[transition-state theory on rev-vdW-DF2//r2SCAN+rVV10] hydroxylated (-111) surface of monoclinic ZrO2, with 4.5 bridging OH groups per nm², reaction O-H* + Zr(NMe2)4 → O-Zr(NMe2)3* + HNMe2 (Zr(NMe2)4 = tetrakis(dimethylamido)zirconium) at a full inhibitor layer of aniline (bound by aniline + OH* → C6H6N* + H2O; 2.3 per nm²), less one molecule per cell,, surface cell area 1.33 nm², p = 10 Pa (remark: not checked against measurements; other bonds change too; with estimated vibrations): common logarithm of the rate coefficient for the reverse process (per second) at 250 °C = 12.2, log10 of the reactive sticking coefficient at 250 °C = 0.0
[transition-state theory on r2SCAN+rVV10] a-SiO2 (4.1 OH/nm²), reaction O-H* + Mn(iPr-amd)2 → O-Mn(iPr-amd)* + HiPr-amd (Mn(iPr-amd)2 = bis(N,N'-diisopropylacetamidinato)manganese) at a full inhibitor layer of (dimethylamino)trimethylsilane (bound by SiMe3(NMe2) + H* → SiC3H9* + C2H7N; 2.8 per nm²), less one molecule per cell,, surface cell area 1.45 nm², p = 10 Pa (remark: not checked against measurements; one patch of a glass that a learned potential made; the slab has a lower form; with estimated vibrations): common logarithm of the rate coefficient for the reverse process (per second) at 250 °C = 4.7, log10 of the reactive sticking coefficient at 250 °C = -7.3